orthorhombic YCrS3 in Pnma was studied in r2SCAN meta-GGA, where its 4d orbital population per Y atom (occupied states) equals 1.8, its 3d orbital population per Cr atom (occupied states) equals 4.7, its mean energy of the filled chromium 3d states measured from the valence band edge equals -2.27 eV, its 3p orbital population per S atom (occupied states) equals 4.7 and its mean energy of the filled sulfur 3p states measured from the valence band edge equals -2.64 eV.
tetragonal HfZn2Ga in P4/mmm was studied in r2SCAN meta-GGA, where its 5d orbital population per Hf atom (occupied states) equals 3.8, its mean energy of the filled hafnium 5d states measured from the Fermi level equals -2.23 eV, its 3d orbital population per Zn atom (occupied states) equals 9.9, its mean energy of the filled zinc 3d states measured from the Fermi level equals -7.44 eV, its 4s orbital population per Ga atom (occupied states) equals 1.3 and its mean energy of the filled gallium 4s states measured from the Fermi level equals -6.80 eV.
monoclinic Sc4SnBiTe2 in P2/m was studied in r2SCAN+rVV10, where its 3d orbital population per Sc atom (occupied states) equals 1.8, its mean energy of the filled scandium 3d states measured from the Fermi level equals -2.55 eV, its 5s orbital population per Sn atom (occupied states) equals 1.5, its mean energy of the filled tin 5s states measured from the Fermi level equals -7.72 eV, its 5p orbital population per Sn atom (occupied states) equals 3.4 and its mean energy of the filled tin 5p states measured from the Fermi level equals -2.09 eV.
tetragonal CsCeTa2O7 in P4/mmm was studied in r2SCAN+U, where its 5p orbital population per Cs atom (occupied states) equals 6.0, its mean energy of the filled cesium 5p states measured from the valence band edge equals -7.71 eV, its 5d orbital population per Ce atom (occupied states) equals 1.1, its mean energy of the filled cerium 5d states measured from the valence band edge equals -4.35 eV, its 4f orbital population per Ce atom (occupied states) equals 1.2 and its mean energy of the filled cerium 4f states measured from the valence band edge equals -0.21 eV.